{"compound": "VPt", "space_group": "P4/mmm", "system": "(110) surface, 9.4 Å film", "method": "GGA-PBEsol", "surface energy [J/m2]": 2.99}
{"compound": "Ga3NiLa(100) surface", "space_group": "I-4m2", "system": "t_film = 8.4 Å", "method": "MACE-MPA-0 (machine-learned potential)", "surface energy [J/m2]": 0.99}
{"compound": "AlDyO3(001) surface", "space_group": "Pnma", "system": "t_film = 5.2 Å", "method": "PBEsol+SOC", "surface energy [J/m2]": 1.41}
{"compound": "Pt2RuSc3(110) surface", "space_group": "P4/mmm", "system": "t_film = 4.6 Å", "method": "optPBE-vdW", "remark": "doubtful: it includes the strain energy of another functional's geometry", "surface energy [J/m2]": 1.57}
{"compound": "WHf2Si2(100) surface", "space_group": "P4/mbm", "system": "t_film = 16.5 Å", "method": "GGA-PBEsol", "surface energy [J/m2]": 2.80}
{"compound": "Bi5Sb7(010) surface", "space_group": "Cm", "system": "t_film = 6.6 Å", "method": "BEEF-vdW", "remark": "doubtful: it includes the strain energy of another functional's geometry", "surface energy [J/m2]": 0.45}
{"compound": "PtCoGe4(11-20) surface", "space_group": "R-3m", "system": "t_film = 4.1 Å", "method": "r2SCAN+rVV10", "surface energy [J/m2]": 1.24}
{"compound": "BaMgAu2Al2", "space_group": "P-3m1", "system": "(11-20) surface, 6.7 Å film", "method": "PET-MAD-S 1.6 (machine-learned potential)", "surface energy [J/m2]": 0.93}
{"compound": "IrRu2Si3(110) surface", "space_group": "P4/mmm", "system": "t_film = 4.2 Å", "method": "r²SCAN", "surface energy [J/m2]": 1.42}
{"compound": "LaAlO3", "space_group": "C2/c", "system": "(001) surface, 11.3 Å film", "method": "r²SCAN", "surface energy [J/m2]": 0.77}
{"compound": "TiPdGe", "space_group": "P-6m2", "system": "(11-20) surface, 8.5 Å film", "method": "r2SCAN+rVV10", "remark": "doubtful: it includes the strain energy of another functional's geometry", "surface energy [J/m2]": 2.01}
{"compound": "Ta3TiC2Sn2(11-20) surface", "space_group": "P3m1", "system": "t_film = 8.0 Å", "method": "HSEsol+SOC", "remark": "doubtful: it includes the strain energy of another functional's geometry", "surface energy [J/m2]": 2.32}
{"compound": "V2Sc(100) surface", "space_group": "I4/mmm", "system": "t_film = 7.9 Å", "method": "HSE", "remark": "doubtful: it includes the strain energy of another functional's geometry", "surface energy [J/m2]": 2.19}
{"compound": "Y4AuAl3", "space_group": "P4/mmm", "system": "(110) surface, 7.6 Å film", "method": "HSE", "remark": "doubtful: it includes the strain energy of another functional's geometry", "surface energy [J/m2]": 1.16}
{"compound": "TiV2Ir", "space_group": "Ama2", "system": "(110) surface, 5.9 Å film", "method": "r2SCAN+SOC", "remark": "doubtful: it includes the strain energy of another functional's geometry", "surface energy [J/m2]": 3.06}
{"compound": "V3Ti(100) surface", "space_group": "P4/nmm", "system": "t_film = 8.9 Å", "method": "HSE03", "remark": "doubtful: it includes the strain energy of another functional's geometry", "surface energy [J/m2]": 2.25}
{"compound": "AlAu2Sr2(100) surface", "space_group": "Fdd2", "system": "t_film = 10.8 Å", "method": "HSE", "remark": "doubtful: it includes the strain energy of another functional's geometry", "surface energy [J/m2]": 0.66}
{"compound": "SrScAgTe3", "space_group": "P21/m", "system": "(100) surface, 16.2 Å film", "method": "GGA-PBEsol", "surface energy [J/m2]": 0.61}
{"compound": "BiPd3(100) surface", "space_group": "Pmma", "system": "t_film = 16.4 Å", "method": "MACE-MPA-0 (machine-learned potential)", "surface energy [J/m2]": 0.90}
{"compound": "Au5Ta(10-10) surface", "space_group": "P-62m", "system": "t_film = 4.3 Å", "method": "HSE12s", "remark": "doubtful: it includes the strain energy of another functional's geometry", "surface energy [J/m2]": 1.38}
{"compound": "Al4Ni2ScCa(010) surface", "space_group": "Amm2", "system": "t_film = 6.0 Å", "method": "HISS", "remark": "doubtful: it includes the strain energy of another functional's geometry", "surface energy [J/m2]": 1.63}
{"compound": "AgPd4Ca5(110) surface", "space_group": "P4/mmm", "system": "t_film = 5.0 Å", "method": "r²SCAN", "surface energy [J/m2]": 0.71}
{"compound": "Sc2Pt2Ga3Al", "space_group": "Cm", "system": "(010) surface, 10.5 Å film", "method": "HSE", "remark": "doubtful: it includes the strain energy of another functional's geometry", "surface energy [J/m2]": 1.71}
{"compound": "Be2Zn3Se5", "space_group": "R3m", "system": "(11-20) surface, 3.8 Å film", "method": "MACE-MPA-0 (machine-learned potential)", "surface energy [J/m2]": 0.23}
{"compound": "CrW3B4(100) surface", "space_group": "Imm2", "system": "t_film = 7.7 Å", "method": "GGA-PBEsol", "surface energy [J/m2]": 4.07}
{"compound": "Sn2In5(001) surface", "space_group": "C2/m", "system": "t_film = 14.7 Å", "method": "HSE", "remark": "doubtful: it includes the strain energy of another functional's geometry", "surface energy [J/m2]": 0.41}
{"compound": "Ca2W2N5", "space_group": "C2/m", "system": "(001) surface, 11.4 Å film", "method": "r²SCAN", "surface energy [J/m2]": 0.82}
{"compound": "TaFeSr2O6(010) surface", "space_group": "P21/c", "system": "t_film = 8.4 Å", "method": "HSE", "remark": "not the ground state", "surface energy [J/m2]": 1.24}
{"compound": "Y2SSeH2", "space_group": "P-3m1", "system": "(11-20) surface, 5.6 Å film", "method": "GGA-PBEsol", "surface energy [J/m2]": 1.24}
{"compound": "Y3C2", "space_group": "P-3m1", "system": "(11-20) surface, 3.6 Å film", "method": "PET-MAD-S 1.6 (machine-learned potential)", "surface energy [J/m2]": 1.28}
{"compound": "Pt5Rh(110) surface", "space_group": "P4/mmm", "system": "t_film = 3.9 Å", "method": "r2SCAN+SOC", "remark": "doubtful: it includes the strain energy of another functional's geometry", "surface energy [J/m2]": 2.14}
{"compound": "ordered W0.8Mo0.2(100) surface", "space_group": "I4/m", "system": "t_film = 3.5 Å", "method": "r²SCAN", "surface energy [J/m2]": 3.62}